Simulation summary

| Crystal | Space group | Case | Method | Remark | Result |
|---|---|---|---|---|---|
| hexagonal MnCsBr₃ | No. 194 | - | r2SCAN+rVV10 | not the ground state | calculated band-gap energy 2.38 eV |
| monoclinic InZn₆Cu₆ | No. 12 | neutral antisite Cu on the Zn sublattice (Cu_Zn) (site 3 of 3), supercell of 26 atoms | DFT-PBEsol | - | density of states within about 0.4 eV of the Fermi energy 0.247 states/eV per atom |
| orthorhombic Ga₄InPd₃La₂ | No. 21 | Al-for-Ga substitution (Al_Ga) (site 1 of 3), substitution level 1/12 | DFT-PBEsol | - | substitution energy E_sub -0.08 eV |
| hcp Co | P63/mmc | Hf substituting for Co, 1 in 36 | PBEsol+DMFT | - | long-time d-shell moment in the paramagnet (maximum over sites) 0.763 μ_B; largest instantaneous d-shell moment m_inst 1.625 μ_B |
| monoclinic V₂TaN(010) surface | No. 12 | 8.7 Å thin film | DFT-PBEsol | - | WF 4.43 eV |
| tetragonal GaNi₂Ti₂ | No. 127 | neutral antisite Ga on the Ti sublattice (Ga_Ti), pure-element reservoirs, 30-atom supercell | rMS-RPBEl | doubtful: it includes the strain energy of another functional's geometry | defect formation energy 0.75 eV |
| trigonal Ni₂Rh₇(0001) surface | No. 162 | 12.8 Å thin film | MACE-MPA-0 (machine-learned potential) | - | E_surf 1.86 J/m2 |
| orthorhombic Cu₃NiO₆ | No. 65 | N-for-O substitution (N_O) (4-fold site), substitution level 1/18 | PBEsol+DMFT | doubtful: the cell's symmetry or starting geometry may have kept it from a lower structure | long-time d-shell moment in the paramagnet (maximum over sites) 0.537 μ_B; largest instantaneous d-shell moment m_inst 1.336 μ_B |
| BeCd3S4 | I-42m | (100) surface, 14.0 Å film | WC | doubtful: it includes the strain energy of another functional's geometry | E_surf 1.07 J/m2 |
| hexagonal RhLa₂Si₃ | No. 191 | - | r2SCAN-L | - | density of states within about 0.4 eV of the Fermi energy 0.462 states/eV per atom |
| hexagonal SnNi₃ | - | Fe-for-Sn substitution (Fe_Sn), substitution level 1/6 | HISS | - | density of states within about 0.4 eV of the Fermi energy 0.256 states/eV per atom; spin polarization around the Fermi energy 0.19 %; net magnetic moment of the simulation cell (spin only) 14.83 μ_B; maximum site-projected spin moment 3.541 μ_B |
| monoclinic Ge₄Sn | No. 12 | - | DFT-PBEsol | - | density of states within about 0.4 eV of the Fermi energy 0.065 states/eV per atom |
| hexagonal BaSb | No. 189 | K-for-Ba substitution (K_Ba) (site 2 of 2), substitution level 1/18 | rev-vdW-DF2 | doubtful: it includes the strain energy of another functional's geometry | substitution energy E_sub 1.65 eV |
| tetragonal RbHI₂ | No. 140 | - | G0W0+BSE | - | Eb^exc of the direct-exciton ground state 0.707 eV; refractive index n at 589 nm with electron-hole interaction 1.948 |
| tetragonal Al₄Ni₃Ti(100) surface | No. 139 | 7.7 Å thin film | DFT-r2SCAN | - | WF 4.49 eV |
| ThSe2Cl2 | C2/m | - | r2SCAN+D3(BJ) | - | a 6.948 Å; b-axis length 13.35 Å; unit cell dimension c 6.839 Å |